{"formula": "GaHKSb", "sg": "P3m1, No. 156", "case": "temperature: 300, bands: hse06, carriers: electrons, doping: 19", "xc": "perturbation theory (r²SCAN)", "ion-clamped dielectric constant passed to AMSET": 8.0}
{"formula": "Cs2LiBiBr6", "sg": "Fm-3m", "case": "temperature: 300, bands: hse06, carriers: holes, doping: 19", "xc": "perturbation theory (r²SCAN)", "ion-clamped dielectric constant passed to AMSET": 3.6}
{"formula": "Ge2TeSe", "sg": "R3m", "case": "temperature: 600, bands: hse06, carriers: holes, doping: 19", "xc": "perturbation theory (r²SCAN)", "ion-clamped dielectric constant passed to AMSET": 18.8}
{"formula": "Ba2ZnS3", "sg": "Pnma", "case": "temperature: 300, bands: hse06, carriers: holes, doping: 19", "xc": "perturbation theory (r²SCAN)", "ion-clamped dielectric constant passed to AMSET": 5.0}
{"formula": "Rb2CaBiI", "sg": "P4/nmm", "case": "temperature: 300, bands: hse06, carriers: electrons, doping: 19", "xc": "perturbation theory (r²SCAN)", "ion-clamped dielectric constant passed to AMSET": 4.3}
{"formula": "As₂BaCdMg", "sg": "P3m1, No. 156", "case": "temperature: 300, bands: hse06, carriers: electrons, doping: 19", "xc": "perturbation theory (r²SCAN)", "ion-clamped dielectric constant passed to AMSET": 9.5}
{"formula": "CuAlSeS", "sg": "Pmm2", "case": "temperature: 300, carriers: holes, doping: 19", "xc": "r²SCAN", "ion-clamped dielectric constant passed to AMSET": 6.4, "zero-frequency dielectric constant ε(0) given to AMSET": 8.5, "effective phonon energy for polar optical scattering [meV]": 43, "longitudinal modulus C_L as entered in AMSET [GPa]": 126}
{"formula": "GeI₂Sc₂", "sg": "R3̄m, No. 166", "xc": "perturbation theory (r²SCAN)", "ion-clamped dielectric constant passed to AMSET": 11.9}
{"formula": "C₃Sc₄", "sg": "I4̄3d, No. 220", "case": "temperature: 600, bands: hse06, carriers: electrons, doping: 19", "xc": "perturbation theory (r²SCAN)", "ion-clamped dielectric constant passed to AMSET": 16.2}
{"formula": "LiCu2VO4", "sg": "I-4", "case": "temperature: 900, carriers: electrons, doping: 19", "xc": "r²SCAN", "ion-clamped dielectric constant passed to AMSET": 7.8, "zero-frequency dielectric constant ε(0) given to AMSET": 11.2, "effective phonon energy for polar optical scattering [meV]": 54, "longitudinal modulus C_L as entered in AMSET [GPa]": 126}
{"formula": "γ-palladium(II) chloride", "sg": "P2₁/c, No. 14", "case": "temperature: 300, bands: hse06, carriers: holes, doping: 19", "xc": "perturbation theory (r²SCAN)", "ion-clamped dielectric constant passed to AMSET": 6.0}
{"formula": "Be₂PdS₃", "sg": "P4̄m2, No. 115", "xc": "perturbation theory (r²SCAN)", "ion-clamped dielectric constant passed to AMSET": 7.3}
{"formula": "KHoS2", "sg": "P63/mmc", "case": "temperature: 300, carriers: holes, doping: 19", "xc": "perturbation theory (PBEsol)", "ion-clamped dielectric constant passed to AMSET": 5.1}
{"formula": "GeI₂La₂", "sg": "R3̄m, No. 166", "case": "temperature: 300, bands: hse06, carriers: holes, doping: 19", "xc": "perturbation theory (r²SCAN)", "ion-clamped dielectric constant passed to AMSET": 10.6}
{"formula": "lead chloride iodide (PbICl)", "sg": "Pnma, No. 62", "case": "temperature: 300, bands: hse06, carriers: holes, doping: 19", "xc": "perturbation theory (r²SCAN)", "ion-clamped dielectric constant passed to AMSET": 6.6}
{"formula": "molybdenum sulfide selenide (MoSeS)", "sg": "P6̄m2, No. 187", "case": "temperature: 300, bands: hse06, carriers: holes, doping: 19", "xc": "perturbation theory (r²SCAN)", "ion-clamped dielectric constant passed to AMSET": 12.5}